Q: What does DFT-r2SCAN give for a Zn atom (neighbours O at 1.91, 1.98, 2.00 and 2.09 Å; nearest metal Ga at 2.76 Å; 3.48 Å from the defect) at interstitial H (charge 0; as H on metal; nearest metals Zn at 1.8 Å, Zn at 1.8 Å, Ga at 2.4 Å, Ga at 2.7 Å and Zn at 3.0 Å) in amorphous In-Ga-Zn-O (In:Ga:Zn = 1:3:6) (remark: a learned potential made the glass; the structure isn't a minimum in HSE06; the isotropic part lacks core polarization; this form is never the stable one in HSE06)?
A: The isotropic ⁶⁷Zn hyperfine coupling is -5.9 MHz, the principal ⁶⁷Zn hyperfine value (smallest in size) is -5.1 MHz, the principal ⁶⁷Zn hyperfine value (middle in size) is -6.0 MHz and the principal ⁶⁷Zn hyperfine value (largest in size) is -6.8 MHz.

Task: estimate the LAK on r²SCAN geometries result for a Zn atom (neighbours O at 1.88 and 1.98 Å; H at 1.60 Å; nearest metal In at 2.74 Å; 1.6 Å from the defect) at an O vacancy holding one H (charge 0; as H on metal; the missing O was bonded to 2 In, 1 Ga and 1 Zn; nearest metals Zn at 1.6 Å, In at 2.1 Å, In at 2.7 Å, Ga at 3.2 Å and Zn at 3.5 Å) in a-InGaZnO4 (low density, 5.53 g/cc) (remark: not checked against measurements; a learned potential made the glass; the isotropic part lacks core polarization; this form is never the stable one in HSE06).
Answer: isotropic ⁶⁷Zn hyperfine coupling -72.1 MHz, principal ⁶⁷Zn hyperfine value (smallest in size) -60.1 MHz, principal ⁶⁷Zn hyperfine value (middle in size) -71.6 MHz and principal ⁶⁷Zn hyperfine value (largest in size) -84.7 MHz

Task: estimate the DFT-r2SCAN result for a Zn atom (neighbours O at 1.96, 2.00, 2.01 and 2.01 Å; nearest metal Ga at 2.69 Å; 2.57 Å from the defect) at an O vacancy (charge +1; the missing O was bonded to 2 Ga and 1 Zn; nearest metals Ga at 1.7 Å, Ga at 1.9 Å, Zn at 2.6 Å, Zn at 2.8 Å and Ga at 3.3 Å) in a-Ga-Zn-O (cation ratio Ga:Zn = 1:1) (remark: not checked against measurements; a learned potential made the glass; it may ionize in a larger cell; the isotropic part lacks core polarization; this form is never the stable one in HSE06).
Answer: isotropic ⁶⁷Zn hyperfine coupling 38.2 MHz, principal ⁶⁷Zn hyperfine value (smallest in size) 34.5 MHz, principal ⁶⁷Zn hyperfine value (middle in size) 36.6 MHz and principal ⁶⁷Zn hyperfine value (largest in size) 43.6 MHz

Task: estimate the LAK on r²SCAN geometries result for a Zn atom (neighbours O at 2.08, 2.09, 2.12, 2.12 and 2.18 Å; H at 1.89 Å; nearest metal Zn at 2.82 Å; 1.89 Å from the defect) at interstitial H (charge 0; as H on metal; nearest metals Zn at 1.9 Å, Zn at 2.2 Å, Zn at 2.7 Å, Zn at 2.7 Å and Zn at 2.9 Å) in amorphous In-Zn oxide (In:Zn = 1:3) (remark: a learned potential made the glass; the isotropic part lacks core polarization; this form is never the stable one in HSE06).
Answer: isotropic ⁶⁷Zn hyperfine coupling -26.1 MHz, principal ⁶⁷Zn hyperfine value (smallest in size) -15.2 MHz, principal ⁶⁷Zn hyperfine value (middle in size) -30.6 MHz and principal ⁶⁷Zn hyperfine value (largest in size) -32.6 MHz